When a Mg substitutional in diamond cubic elemental silicon (charge -1, C3v but nearly Td symmetry, atom: the defect's Mg, with 4 Si as neighbours) is calculated with HSE06 at r2SCAN's lattice, the ωE (stiffest axis, all other atoms clamped, 64-site cell, 1 k-point) is 308 1/cm.
When C on the Si site neighboring substitutional O on the C site in 4H-carborundum in No. 186 (4H polytype, charge 0, Cs symmetry, atom: the defect's C, with 3 C as neighbours) is calculated with HSE06 at r2SCAN's lattice, the Einstein wavenumber ν̃_E in the stiffest direction with the remaining atoms held fixed is 787 1/cm.
When substitutional C on the O site neighboring substitutional Ge on the Al site in α-aluminium oxide in No. 167 (charge -1, C1 symmetry, atom: the defect's C, with 1 Ge and 3 Al as neighbours) is calculated with r²SCAN, the Einstein wavenumber ν̃_E in the stiffest direction with the remaining atoms held fixed is 1028 1/cm, the ν̃_E (intermediate-stiffness axis, all other atoms fixed) is 876 1/cm and the single-atom vibrational frequency in the softest direction with all other atoms frozen is 608 1/cm.
We ran r²SCAN on substitutional Mg on the Si site neighboring a H interstitial defect in beta-trisilicon tetranitride in No. 176 (charge -1, C1 symmetry, atom: the defect's H, with 1 N as neighbours) (remark: further local modes may be missing) and found that its Einstein wavenumber ν̃_E in the stiffest direction with the remaining atoms held fixed is 2849 1/cm, its ν̃_E (intermediate-stiffness axis, all other atoms fixed) is 1331 1/cm and its single-atom vibrational frequency in the softest direction with all other atoms frozen is 1033 1/cm.